First-principles data

- Li2PCl5 [I4/m]: LDA enthalpy of formation -1.22 eV per atom